At the r2SCAN+rVV10 level, a vacuum-separated ZrO₂ (010) slab containing 6 cation planes and constructed from the antipolar orthorhombic structure (space group Pbca) (indexed on a 10.1 × 5.3 × 5.1 Å cell, with 2 H2O taken up on each face per 51 Å² cell) (remark: not checked against measurements) shows a cation interlayer distance d_1,2, counted from the surface and averaged over the two sides of the slab of 2.567 Å, a cation interlayer distance d_2,3, counted from the surface and averaged over the two sides of the slab of 2.647 Å and a cation interlayer distance d_3,4, counted from the surface and averaged over the two sides of the slab of 2.627 Å.
At the r2SCAN meta-GGA level, Mn at the Ru(0001)/TiN(111) coincidence interface with Ti-terminated TiN (substituting on the most open Ru site, one solute atom per 1.01 nm², matched at 16:13 surface cells, rotated by 13.9°, TiN strained by 0.3% and 0.3%) (remark: not checked against measurements; an idealized interface, with no sites tried inside the TiN) shows a segregation energy relative to a substitutional site in bulk Ru (negative = favorable segregation) of -0.03 eV.
According to RPBE ΔSCF on r2SCAN+rVV10 geometries, an N atom (in N2; bonded to N, and to Co of the surface) of reacted N2O (split into N2 (on Co) and O (on Si)) on clean Si-Co-Si trilayer-terminated CoSi₂(111) (coverage 0.91 per nm²) (remark: not checked against measurements; other products may be lower) has a core-level N 1s binding-energy shift (relative to N bonded to N and O in gaseous N2O, after adding the adsorbate-free surface's work function) of -7.21 eV.
According to r2SCAN meta-GGA, LiTaO3 (R3c) (LiNbO3-type structure, in tension along [10-11], other stresses relaxed) (remark: past the first instability in r2SCAN) has a true stress at 15% elongation of 15.0 GPa, a true stress at 17.5% elongation of 15.6 GPa, a true stress at 18.9% elongation of 15.8 GPa, a true stress at 20% elongation of 15.7 GPa, a true stress at 21.2% elongation of 15.4 GPa and a true stress at 22.5% elongation of 14.7 GPa.
According to r2SCAN meta-GGA, an O atom (bonded to 2 In, 1 Ga and 1 Zn; 3.11 Å from the defect) at interstitial H (charge -1; as H on metal; nearest metals Zn at 1.8 Å, In at 1.9 Å, Zn at 2.5 Å, In at 3.4 Å and Zn at 3.5 Å) in melt-quenched amorphous InGaZnO₄ (quench rate 3 K/ps) (remark: such values missed their lab check; a learned potential made the glass; usually not the lowest form at this charge; includes a lasting rearrangement of the glass) has a ¹⁷O C_Q of -1.10 MHz and an electric field gradient asymmetry parameter of 0.81.
According to r2SCAN ΔSCF on r2SCAN+rVV10 geometries, a C atom (in a molecule with no bond to the surface; bonded to N and 2 C; C-N 1.37 Å, C-C 1.40 to 1.41 Å) of intact adsorbed benzotriazole on amorphous SiO₂ with a surface OH density of 4.1 nm⁻² (coverage 0.69 per nm²) (remark: not checked against measurements; one small patch, and a learned potential made the glass; the surface is metastable, as it has a lower form) has a core-level C 1s binding-energy shift (relative to C bonded to N and 2 C in gaseous benzotriazole, 1.38, 1.40 and 1.41 Å from its heavy neighbours) of -0.03 eV, an initial-state part of the C 1s shift (relative to C bonded to N and 2 C in gaseous benzotriazole, 1.38, 1.40 and 1.41 Å from its heavy neighbours) of 0.72 eV and a final-state (screening) part of the C 1s shift (relative to C bonded to N and 2 C in gaseous benzotriazole, 1.38, 1.40 and 1.41 Å from its heavy neighbours) of -0.75 eV.
At the transition-state theory on rev-vdW-DF2//r2SCAN+rVV10 level, the reaction [C2H5O]* + Ru(tmm)(CO)3 → [C2H5O]Ru(tmm)(CO)2* + CO (Ru(tmm)(CO)3 = tricarbonyl(trimethylenemethane)ruthenium) at a full inhibitor layer of ethanol (bound by EtOH → C2H5O* + ½ H2; 6.7 per nm²) on clean TiN(100) (1.78 nm² cell, gas at 10 Pa) (remark: not checked against measurements; from a constrained structure, not a true saddle; its electronic state is in doubt; with estimated vibrations) shows a log10 of the surface reaction rate constant relative to the adsorbed state, k in s⁻¹, T = 250 °C of -42.2.
At the HSE06 hybrid DFT level, C on O's site next to a vacancy of O in bixbyite In2O3 (Ia-3) (charge +1, spin 1/2, about C1 symmetry, nucleus: In with 5 O at 2.18 to 2.26 Å and 1 C at 2.21 Å, 2.21 Å from the atom with the most spin) (remark: this charge is never the stable one) shows a NQCC of ¹¹⁵In of -208 MHz, an asymmetry parameter η of 0.65, a N↑ − N↓ in the atom's Voronoi cell of 0.006 electrons, an atomic s spin population ρs (PAW sphere) of -0.003 electrons, a p-orbital spin population in the atom's PAW sphere of 0.002 electrons and an atomic d spin population ρd (PAW sphere) of 0.004 electrons.
According to CCSD(T)//ωB97X-D3(BJ), the gas-phase dissociative ionization e⁻ + InH2Ph → InH2 + Ph⁺ + 2 e⁻ (remark: not checked against measurements) has a reaction threshold energy from thermochemistry at 0 K of 11.49 eV.
According to HSE06 hybrid DFT, tantalum-doped tetragonal ZrO₂ (P42/nmc), 12.5% of cation sites occupied by Ta, with compensating vacancies on 3.12% of cation sites (stress-free, one quasi-random Zr27Ta4O64 cell) (remark: not checked against measurements; the tetragonal cell is distorted, and is tetragonal only on average) has an average high-frequency dielectric constant ε∞ of 4.73.
At the r2SCAN meta-GGA level, an O atom (neighbours In at 2.13 Å (which has 5 O), In at 2.22 Å (5 O), In at 2.29 Å (5 O), In at 2.32 Å (5 O); 2.49 Å from the defect) at an O vacancy (charge +1; the missing O was bonded to 2 In and 1 Ga; nearest metals In at 1.9 Å, In at 2.0 Å, Ga at 2.8 Å, In at 3.2 Å and In at 4.0 Å) in amorphous In-Ga-Zn oxide (In:Ga:Zn = 4:1:1) (remark: a learned potential made the glass; it may ionize in a larger cell; this form is never the stable one in HSE06) shows a s contribution to the local spin moment in the PAW sphere of 0.007 electrons and a p-orbital spin population in the atom's PAW sphere of 0.034 electrons.
According to transition-state theory on r2SCAN+rVV10, Mo/Ir(111) (single adatom, B step, triangular microfacet) (remark: this method missed its lab check on barriers) has a k_hop,down per path (T = 25 °C) of 780 s⁻¹, a k_hop,down per path (T = 100 °C) of 68000 s⁻¹, a k_hop,down per path (T = 250 °C) of 1.1e+07 s⁻¹ and a k_hop,down per path (T = 400 °C) of 1.9e+08 s⁻¹.
At the ωB97M-V/C-PCM//B3LYP-D4 level, the reaction of the OH⁻ anion with Ge(OH)F₂–OGe(OH)₃ (model compound for GeO₂) that cleaves the Ge–O linkage in water (3 further explicit waters, etchant at 1 mol/L, associative path) (remark: this method missed its lab check; the change with temperature is unreliable) shows a log10 of the Eyring rate constant per bond (s⁻¹) at 80 °C and 1 M etchant of 3.8.
According to PBE0-D3(BJ)//ωB97X-D3(BJ), I⁻ formation from gaseous ZrI₃ by electron-induced ion-pair dissociation, leaving ZrI₂⁺ (remark: not checked against measurements) has a reaction threshold energy from thermochemistry at 0 K of 7.73 eV.
At the ωB97M-V//ωB97X-D3(BJ) level, the bimolecular gas-phase abstraction step H + SiF₄ → SiF₃ + HF (remark: this method missed its lab check on activation energies) shows an activation enthalpy at 298 K relative to the separated reactants on the doublet surface of 180.6 kJ mol⁻¹.
According to r2SCAN+rVV10//rev-vdW-DF2, the reaction H2O* + O* → 2 OH* on Al/Sc-terminated Al3Sc(111) (remark: not checked against measurements) has an energy of reaction with all species adsorbed separately of -0.12 eV.